formula & space group & method & remark & total magnetic moment per atom [μB/atom] \\
\hline
triclinic Ag2 Fe2 O5 Zr1 & P1 & r2SCAN+U & the magnetic order is undecided & 0.40 \\
tetragonal Nb1 Ni2 Si1 & I4/mmm & DFT-r2SCAN & the magnetic order is undecided & 0.25 \\
TiP & P63/mmc & r2SCAN+rVV10 & - & 0.00 \\
cubic K$_{2}$SiF$_{6}$ & Fm-3m & DFT-r2SCAN & - & 0.00 \\
cubic In1 Sn1 V6 & Pm-3 & DFT-r2SCAN & - & 0.00 \\
orthorhombic Al1 Mg1 N4 Nb1 W1 & Pbcm & DFT-r2SCAN & - & 0.00 \\
Ni2WO5 & P4mm & r2SCAN+U & - & 0.00 \\
rhombohedral Ga1 N5 Y4 & R-3m & DFT-r2SCAN & - & 0.00 \\
trigonal Co2 Cu1 In1 Mn1 Si1 & P3m1 & DFT-r2SCAN & the magnetic order is undecided & 0.84 \\
monoclinic F4 Sn1 V1 & P2$_{1}$/c & r2SCAN+U+rVV10 & the magnetic order is undecided & 0.34 \\
monoclinic Al1 Cd1 F7 Sr1 & P2$_{1}$/c & DFT-r2SCAN & - & 0.00 \\
monoclinic Ga2 La1 O6 Y1 & C2/c & r2SCAN+rVV10 & - & 0.00 \\
Ni2Al3 & P-4c2 & DFT-r2SCAN & - & 0.00 \\
orthorhombic N1 Ni9 & Cmmm & DFT-r2SCAN & the magnetic order is undecided & 0.60 \\
rhombohedral Br4 Cu1 In1 Xe1 & R-3m & r2SCAN+rVV10 & - & 0.00 \\
orthorhombic Al1 Co1 Nb1 & Imma & DFT-r2SCAN & - & 0.52 \\
orthorhombic C1 Sb1 Ti3 & Pnma & r2SCAN+rVV10 & - & 0.00 \\
rhombohedral Ca1 O3 Pb1 & R3c & DFT-r2SCAN & - & 0.00 \\
trigonal Cr2 Mn1 Te6 V1 & P-31c & DFT-r2SCAN & - & 1.21 \\
NiZn2Al & P3m1 & DFT-r2SCAN & - & 0.00 \\
In3O4 & P1 & DFT-r2SCAN & - & 0.00 \\
double perovskite Nd$_{2}$CoMnO$_{6}$ & - & DFT-HSE06 & 4f moments left out & 0.60 \\
triclinic Cu3 Fe1 O9 Rh4 & P1 & r2SCAN+U & the magnetic order is undecided & 0.29 \\
cubic Al1 Cr2 Ta1 & Fm-3m & DFT-r2SCAN & - & 1.00 \\
tetragonal Mo1 O6 Pd1 Ru1 & P4$_{2}$nm & DFT-r2SCAN & - & 0.00 \\
tetragonal Be1 Bi2 Sn1 & I-42d & r2SCAN+rVV10 & - & 0.00 \\
tetragonal Cs2 Mg1 Nb1 Te4 & I-42m & DFT-r2SCAN & - & 0.00 \\
beta-B$_{2}$O$_{3}$ & Cmc2$_{1}$ & r2SCAN+rVV10 & - & 0.00 \\
orthorhombic Co3 Ga2 Nd1 & Cmmm & DFT-r2SCAN & 4f moments left out & 0.00 \\
tetragonal Co4 Ni4 Pd1 & I4/mmm & DFT-r2SCAN & - & 1.19 \\
orthorhombic As1 S5 Y1 Zr1 & P2$_{1}$2$_{1}$2$_{1}$ & r2SCAN+rVV10 & - & 0.00 \\
SrTi2H6 & R-3m & r2SCAN+rVV10 & - & 0.02 \\